{"compound": "Si(100)-(2×1) with mixed OH/H termination, one OH and one H on every dimer, all OH on a common side of the row", "system": "etch step (*Si)2(*SiH)Si(OH) + HF(g) → (*Si)(*SiH)SiF(OH) + *SiH (HF breaking the Si-Si back bond), surface unit cell of 1.18 nm²", "method": "RPBE//r2SCAN+rVV10", "remark": "not checked against measurements", "adsorption energy before reaction (negative if bound) [eV]": -0.38, "reaction energy (from the separated reactants to the product) [eV]": -0.30, "reaction energy (from the separated reactants to the product, at the best site found) [eV]": -0.37}
{"compound": "dissociation of adsorbed CCHCHCHC to adsorbed CHCHCHC and C on the Rh(111) surface with atomic oxygen preadsorbed at a coverage of 6.0 nm⁻²", "system": "1.01 nm² surface supercell", "method": "rev-vdW-DF2", "remark": "this method missed its lab check on clean surfaces' barriers", "activation barrier from the adsorbed reactant [eV]": 1.79, "reverse activation barrier from the separately adsorbed products [eV]": 0.74, "energy of the transition state less that on the clean surface, both relative to the gas [eV]": 0.99}
{"compound": "RuAl(110) (clean surface)", "system": "C atom (in C4H4S; bonded to H, C and S, and to Al and Ru of the surface) of reacted thiophene (rearranged), at a coverage of 1.00/nm²", "method": "r2SCAN on r2SCAN+rVV10 geometries", "remark": "other products may be lower", "Bader charge of C (ground state) [e]": -0.56, "Bader charge of C (with the core hole, counting its charge) [e]": -1.22, "adsorbate's gain of Bader electrons with the core hole (which overstates the charge transfer)": 0.87}
{"compound": "isolated system of one neutral oxygen atom and one neutral rubidium atom", "system": "classical trajectories on the repulsive branch of the lowest potential curve found, at the stated c.m. energy", "method": "scalar-relativistic MP2", "remark": "not checked against measurements", "momentum-transfer cross section (at 100 eV) [Å²]": 2.62, "momentum-transfer cross section (at 300 eV) [Å²]": 1.59, "momentum-transfer cross section (at 1000 eV) [Å²]": 0.756, "momentum-transfer cross section (at 3000 eV) [Å²]": 0.335}
{"compound": "non-crystalline Al₂O₃ with 7.2 surface OH groups per square nanometer", "system": "full inhibitor layer of HCOOH (bound by HCOOH + OH* → CHO2* + H2O), surface cell area 1.11 nm², 4.5 molecules nm⁻²", "method": "optB88-vdW//r2SCAN+rVV10", "remark": "r2SCAN+rVV10 missed its lab check on layers' densities and losses; one patch of a glass that a learned potential made; sensitive to the site; the slab has a lower form", "mean reaction energy per molecule [eV]": -0.38, "reaction energy of putting back the most weakly held molecule [eV]": -0.02}
{"compound": "bare Ru(0001) surface", "system": "surface Ru atom (bonded to 9 Ru, and to O of the adsorbate; 0.1 Å above the adsorbate-free surface's top heavy atom; one of 4 alike) beside the adsorbed product of the step MoO2Cl2 → MoOCl2* + O*, at a coverage of 0.99/nm²", "method": "r2SCAN on r2SCAN+rVV10 geometries", "remark": "the product may have lower forms", "Bader charge of Ru (ground state) [e]": 0.26, "Bader charge of Ru (with the core hole, counting its charge) [e]": -0.05, "range of the initial-state Ru 3d5/2 shifts over the like atoms (highest less lowest) [eV]": 0.10}
{"compound": "single Zr adatom on L12-Zr₃Al(100) with mixed Al/Zr termination", "system": "surface atoms repositioned to the most stable arrangement identified in the cell of the ideal termination", "method": "DFT (PBEsol)", "remark": "the same calculation in r2SCAN missed its lab check on pure metals' adatoms; its lowest form is Zr on Al's site plus Al adatom", "migration barrier [eV]": 1.05, "activation energy of diffusion, formation plus migration (stoichiometric crystal at 300 °C) [eV]": 2.41, "migration barrier counted from the lowest metastable state on its path [eV]": 0.80}
{"compound": "non-crystalline SiO₂ with 4.1 surface OH groups per square nanometer", "system": "reaction O-[C8H11O2Si]* + Hf(NMe2)4 → O-Hf(NMe2)3* + [C8H11O2Si]NMe2 (Hf(NMe2)4 = tetrakis(dimethylamido)hafnium) at a full inhibitor layer of trimethoxy(phenyl)silane (bound by SiPh(OMe)3 + H* → SiC8H11O2* + CH4O; 2.1 per nm²), 1.45 nm² surface unit cell", "method": "optB88-vdW//r2SCAN+rVV10", "remark": "not checked against measurements; one patch of a glass that a learned potential made; the slab has a lower form", "transition-state energy (relative to the separated reactants) [eV]": 0.43, "activation barrier (from the adsorbed state) [eV]": 1.57, "reaction energy (from the separated reactants to the adsorbed products) [eV]": -0.33, "reaction energy (from the separated reactants to the separated products) [eV]": -0.36}
{"compound": "the reaction AlHF2* → AlHF* + F* on Al/Co-terminated CoAl(110)", "method": "harmonic transition-state theory on r2SCAN+rVV10//rev-vdW-DF2", "remark": "the same calculation in rev-vdW-DF2 missed its lab check on barriers; the slab's lower magnetic state isn't used", "log10 of the forward rate constant in s⁻¹ (200 °C)": 6.5, "log10 of the forward rate constant in s⁻¹ (300 °C)": 7.6, "log10 of the forward rate constant in s⁻¹ (400 °C)": 8.5, "log10 of the backward rate constant in s⁻¹ (300 °C, per site at unit coverages)": 11.9, "log10 of the reaction probability per collision from the gas (300 °C)": 0.0}
{"compound": "InGaZnO₄ (amorphous)", "system": "Zn atom (bonded to 4 O; to 5 O without the defect; 2.33 Å from the defect) at an O vacancy holding one H (charge +1; as H on metal; the missing O was bonded to 1 In and 2 Zn; nearest metals Zn at 2.0 Å, In at 2.1 Å, Zn at 2.3 Å, Ga at 2.8 Å and Ga at 3.0 Å)", "method": "LAK on r2SCAN geometries", "remark": "such values missed their lab check; a learned potential made the glass", "quadrupole coupling C_Q of ⁶⁷Zn [MHz]": -16.0}
{"compound": "a-In–Ga–Zn–O with cation ratio In:Ga:Zn = 1:3:2", "system": "O atom (bonded to 3 In and 1 Zn; 3.12 Å from the defect) at an O vacancy (charge +2; the missing O was bonded to 1 In and 2 Ga; nearest metals Ga at 2.2 Å, In at 2.6 Å, Ga at 3.0 Å, Zn at 3.4 Å and In at 3.5 Å)", "method": "HSE06 on r2SCAN geometries", "remark": "such values missed their lab check; a learned potential made the glass; includes a lasting rearrangement of the glass; the sign means little, as η is near 1", "quadrupole coupling C_Q of ¹⁷O [MHz]": -2.93}
{"compound": "atomic N on the Pt(111) surface", "system": "2.1 N atoms/nm², most stable site", "method": "RPBE on rescaled rev-vdW-DF2 geometries", "remark": "the same calculation in rev-vdW-DF2 missed its lab check on pure metals", "adsorption energy (N taken from gaseous NH3 minus 3/2 H2, negative if exothermic) [eV]": 1.32}
{"compound": "bcc Mo bicrystal with interstitial B at its Σ3 (111)[11̄0] symmetric tilt boundary", "system": "one B per 0.17 nm² of grain boundary, 0 K tensile test along the boundary normal without Poisson contraction, 30-site bicrystal, smallest width 4.5 Å, boundary separation 14 Å, strain referenced to the pristine bicrystal length, tensile positive", "method": "RPBE", "remark": "not fully relaxed", "normal stress (at 17.25% strain) [GPa]": 19.4}
{"compound": "gas-phase dissociation SiMeI⁺ → SiMe + I⁺", "method": "ωB97M-V//ωB97X-D3(BJ)", "remark": "not checked against measurements", "dissociation energy at 0 K [eV]": 5.08}
{"compound": "monoclinic HfZrO₄", "space_group": "Pc, no. 7", "system": "Oᵢ, polar orthorhombic phase, Hf and Zr in alternate (001) planes, charge +1, spin 1/2, about C1 symmetry, nucleus: Hf with 7 O at 2.04 to 2.22 Å, 2.14 Å from the atom with the most spin", "method": "hybrid DFT (HSE06)", "remark": "this charge is never the stable one", "net spin on the atom (in its Voronoi cell) [electrons]": -0.003, "net d spin on the atom (in its PAW sphere) [electrons]": -0.004}
{"compound": "the gas-phase dissociative ionization e⁻ + GaF2(NH2) → GaF2⁺ + NH2 + 2 e⁻", "method": "r2SCAN-D4//ωB97X-D3(BJ)", "remark": "not checked against measurements", "thermochemical threshold energy at 0 K [eV]": 12.86}
{"compound": "monoclinic HfO2", "space_group": "P21/c", "system": "interstitial H next to interstitial N, net spin 1 μB at charge +3 and 0 μB at charge +2, in a metastable form at charge +2", "method": "DD-r2SCAN", "remark": "the pair isn't bound at some charges; such values missed their lab check", "emission width at 0 K (electron capture at charge +3) [eV]": 0.49}
{"compound": "cubic Cu", "space_group": "Fm3̄m, no. 225", "system": "pair of substitutional In and Pt atoms on the Cu sublattice, 3.56 Å pair in a 108-site cell, parent sites 3.57 Å apart, 4 host atoms common to both first shells", "method": "PBEsol on rescaled r2SCAN geometries", "remark": "the same calculation in r2SCAN missed its lab check on indium's pairs in Cu and Ag", "binding energy (positive if they attract) [eV]": 0.029}
{"compound": "gaseous AsH(OMe)", "system": "name: hydrido(methoxo)arsenic", "method": "binary-encounter-Bethe (BEB) theory on Hartree-Fock orbitals with an ωB97M-V threshold", "remark": "not checked against measurements", "electron-impact ionization rate coefficient (Maxwellian electrons, kT = 2 eV) [m³/s]": 3.5e-16, "electron-impact ionization rate coefficient (Maxwellian electrons, kT = 3 eV) [m³/s]": 2.3e-15, "electron-impact ionization rate coefficient (Maxwellian electrons, kT = 5 eV) [m³/s]": 1.3e-14, "electron-impact ionization rate coefficient (Maxwellian electrons, kT = 10 eV) [m³/s]": 6.1e-14}
{"compound": "tetragonal P42/nmc ZrO₂ with Ba substituting 3.12% of the cation sites and charge-compensating vacancies on 1.56% of the O sites", "system": "epitaxially strained to the (111) plane of the polar phase at 0% biaxial strain, in its own lowest-energy orientation, single Zr₃₁BaO₆₃ SQS", "method": "DFT (r2SCAN)", "remark": "not checked against measurements", "mean optical permittivity": 5.02}
{"compound": "benzene adsorbed on diamond(100)-(2×1), with one H on each dimer atom", "system": "non-dissociative adsorption, θ = 0.99 nm⁻²", "method": "r2SCAN+rVV10", "net Bader charge on the adsorbate [e]": 0.01, "vacuum level shift on adsorption [eV]": -0.03}
{"compound": "MoO2Cl2 adsorbed on 4H-SiC(0001), with one OH on each top Si atom", "system": "coverage 1.02 per nm², intact", "method": "HSE06-D3//r2SCAN+rVV10", "remark": "not checked against measurements; an idealized termination", "adsorption energy (negative if bound) [eV]": -0.52}
{"compound": "a regular Zn-O bond near the interface of amorphous Al2O3 on amorphous InGa3Zn2O8", "system": "1.6 Å into the amorphous InGa3Zn2O8 from interface 1, total charge 0, reaction: Zn-O + H2O → Zn-OH + H-O", "method": "DFT (r2SCAN)", "remark": "one path at one site in one model; the bonds that change differ from those named; not checked against measurements", "energy of the initial state relative to the neutral site alone and H2O in the gas [eV]": -0.56, "energy of the transition state relative to the neutral site alone and H2O in the gas [eV]": 0.24, "energy of the final state relative to the neutral site alone and H2O in the gas [eV]": -0.26}
{"compound": "reaction HMe-amd* → Me-amd* + H* on Al/Ir-terminated IrAl(110)", "system": "HMe-amd: N,N'-dimethylacetamidine, Me-amd: N,N'-dimethylacetamidinate", "method": "harmonic transition-state theory on rev-vdW-DF2", "remark": "this method missed its lab check on barriers", "log10 of the forward rate constant in s⁻¹ (200 °C)": 11.2, "log10 of the forward rate constant in s⁻¹ (300 °C)": 11.8, "log10 of the forward rate constant in s⁻¹ (400 °C)": 12.2, "log10 of the backward rate constant in s⁻¹ (300 °C, per site at unit coverages)": 5.0, "log10 of the reaction probability per collision from the gas (300 °C)": 0.0}